DFT results

- magnesium- and titanium-codoped wurtzite GaN, with 12.5% and 12.5% of cation sites occupied, respectively, stress-free, Ga36Mg6Ti6N48 SQS supercell, one configuration: r2SCAN+rVV10 (remark: not checked against measurements) electromechanical coupling kt² 3.5 %
- clean (10-10)-oriented GaN surface, reaction N2H4(g) → N2H3* + H* (dissociative adsorption; N2H3 goes to the Ga atom and H to the N atom) at two bonded surface atoms (bare Ga and bare N), 1.32 nm² supercell: r2SCAN+rVV10 (remark: not checked against measurements) adsorption energy before reaction (negative if bound) -2.18 eV, reaction energy (from the separated reactants to the product) -3.15 eV